Computed values

r2SCAN meta-GGA run on La2Au3In5 (Cmc21) finished: average volume per atom = 24 Å³/atom
HSE06+D3 run on Ag2HgSnS4 (Pmn21) finished: average volume per atom = 24 Å³/atom
r2SCAN meta-GGA run on ScSbS (P21/m) finished: average volume per atom = 25 Å³/atom
r2SCAN meta-GGA run on Cu4ZnGa4Al3 (P-43m) finished: average volume per atom = 16 Å³/atom
r2SCAN+U run on Zn3Ni13O16 (P4/mmm) finished: average volume per atom = 9 Å³/atom
r2SCAN meta-GGA run on Na2BaW2O8 (R-3) finished: average volume per atom = 15 Å³/atom
r2SCAN+rVV10 run on Co2AlRh3S8 (P4332) finished: average volume per atom = 17 Å³/atom
r2SCAN meta-GGA run on Ca4Mg13Al12 (I-43m) finished: average volume per atom = 21 Å³/atom
r2SCAN+U run on SnMoO4 (C2/c) finished: average volume per atom = 15 Å³/atom
B3LYP run on Li2AlBTe4 (I-4) finished: average volume per atom = 28 Å³/atom
HSE06+D3 run on Ag2CdSiTe4 (I-4) finished: average volume per atom = 30 Å³/atom
r2SCAN meta-GGA run on KCdAlTe3 (C2/c) finished: average volume per atom = 36 Å³/atom
r2SCAN+rVV10 run on NaCa2SbO (P4/mmm) finished: average volume per atom = 21 Å³/atom
r2SCAN+rVV10 run on CdIn3AsSe4 (P3m1) finished: average volume per atom = 28 Å³/atom
r2SCAN meta-GGA run on Sc2GeSe (R-3m) finished: average volume per atom = 21 Å³/atom
r2SCAN+rVV10 run on ordered In0.5Al0.5Te (I4/mcm) finished: average volume per atom = 30 Å³/atom